| Crystal | Case | Method | Remark | Result |
|---|---|---|---|---|
| InGaZnO$_{4}$ with an amorphous structure | In atom (bonded to 5 O at 2.11 to 2.21 Å), quenched, defect-free, sample ID 2 | LAK on r2SCAN geometries | such values missed their lab check, which had only other elements; a learned potential made the glass | nuclear quadrupole interaction constant C_Q(¹¹⁵In) 261 MHz |
| amorphous In-Zn mixed oxide with a molar In-to-Zn ratio of 1:1 | In atom (bonded to 5 O; to 6 O without the defect; 2.61 Å from the defect) at an O vacancy (charge 0; the missing O was bonded to 2 In and 3 Zn; nearest metals Zn at 1.7 Å, In at 2.0 Å, Zn at 2.2 Å, Zn at 2.6 Å and In at 2.6 Å) | DFT-r2SCAN | such values missed their lab check, which had only other elements; a learned potential made the glass | nuclear quadrupole interaction constant C_Q(¹¹⁵In) 147 MHz; asymmetry η$_{Q}$ of the quadrupole coupling tensor 0.39 |